DFT results

* Ba2Mg4GaSn3 [P-4m2, tetragonal], neutral magnesium vacancy defect (site 2 of 3), 30-atom cell, chemical potentials of the pure elements: PBEsol (remark: doubtful: the cell's symmetry or starting geometry may have kept it from a lower structure) ΔE_f 1.93 eV
* CaHSBr [P6_3mc, hexagonal], selenium on the bromine site, 1-in-18 replacement: PBEsol cell spin magnetic moment 1 Bohr magnetons, maximum site-projected spin moment 0.619 Bohr magnetons
* LaFeCoB2 [I-4m2, tetragonal]: r²SCAN bulk elastic modulus 140 GPa
* ordered Ga0.5Al0.5P0.5As0.5 [Pmm2, orthorhombic], tellurium on the arsenic site, 10% Te substitution: AM05 calculated largest E_g near the Fermi energy 1.105 eV, calculated highest occupied to lowest unoccupied eigenvalue gap 0.000 eV
* SrAg6Sn2 [P4/mmm, tetragonal], neutral tin vacancy defect, 36-atom cell, chemical potentials of the pure elements: BEEF-vdW (remark: doubtful: it includes the strain energy of another functional's geometry) ΔE_f 0.63 eV
* ZrNb2C2, thin film exposing the (100) face, about 10 Å thick, orientation given in the ordered crystal's axes, with germanium in place of the outermost carbon: PBEsol density of states within about 0.2 eV of the Fermi energy 0.623 states/eV per atom
* Sr2CuNi3Sb4 [C222, orthorhombic]: PBEsol lattice parameter along the a axis 6.321 Å, unit-cell edge length b 6.334 Å, c 10.20 Å
* Y5Sc4In4 [I4/m, tetragonal], (101) slab, 4.4 Å thin film: r2SCAN+D3(BJ) density of states within about 0.2 eV of the Fermi energy 0.809 states/eV per atom
* Sr2PdAg [P4/mmm, tetragonal]: HISS density of states within about 0.2 eV of the Fermi energy 0.391 states/eV per atom, mean Fermi velocity ⟨v_F⟩ 7.023 10⁵ m/s
* Sc4Ni2ZnGa [R-3m, rhombohedral]: r2SCAN+rVV10 density of states within about 0.4 eV of the Fermi energy 0.640 states/eV per atom
* selenious anhydride [Pmc2_1, orthorhombic], antimony on the selenium site (site 2 of 2), 1-in-8 replacement: HSE03 calculated largest E_g near the Fermi energy 1.966 eV, calculated highest occupied to lowest unoccupied eigenvalue gap 1.209 eV, cell spin magnetic moment 1 Bohr magnetons, maximum site-projected spin moment 0.334 Bohr magnetons
* ordered Ta2W0.5Mo0.5 [P4/mmm, tetragonal], (110) slab, 6.8 Å thin film: HSE12s+SOC work function 4.83 eV
* MgScNiCu [F-43m], (110) surface, 6.6 Å film: PET-OMat-S (machine-learned potential) E_surf 1.21 J m-2
* YGa3 [Pm-3m, cubic], (111) slab, 14.6 Å thin film: PBEsol E_surf 1.04 J m-2
* TiNi2 [P6_3/mmc, hexagonal], (10-10) slab, 12.2 Å thin film: r²SCAN calculated band gap 0.00 eV
* RuRh2Co [R-3m], (11-20) surface, 5.3 Å film: PBEsol magnetic moment 0.47 μB/atom
* Hf2In4Ga [P4/mbm], (100) surface, 5.0 Å film: r²SCAN work function 4.28 eV
* SrCaAuSi3 [Fmmm], neutral Ca vacancy, 24-atom cell, from the pure elements: rev-vdW-DF2 (remark: doubtful: it includes the strain energy of another functional's geometry) ΔE_f 3.39 eV
* Al3BN2P2 [P3m1, trigonal], (11-20) slab, 6.6 Å thin film: PBEsol calculated lowest direct bandgap 1.564 eV
* Au2InSn, thin film exposing the (100) face, t_film ≈ 8 Å, surface ∥ parent {11-20}_hex, Bi replacing the outermost In: LDA density of states within about 0.2 eV of the Fermi energy 0.397 states/eV per atom
* InGaNSb [Pmn2_1, orthorhombic]: HSE06 density of states within about 0.2 eV of the Fermi energy 0.107 states/eV per atom
* YScAgCu [P4mm], Pd substituting for Cu, 1 in 8: HSE06 substitutional energy -1.59 eV
* rocksaline MgMoN2, manganese on the magnesium site, 25% Mn substitution: r2SCAN+SOC cell spin magnetic moment 4.999 Bohr magnetons, maximum site-projected spin moment 4.324 Bohr magnetons, maximum on-site orbital magnetic moment (absolute value) 0.002 Bohr magnetons
* InAl4P2As3 [Imm2], (100) surface, 6.0 Å film: PBEsol+D3(BJ) ionisation energy 5.03 eV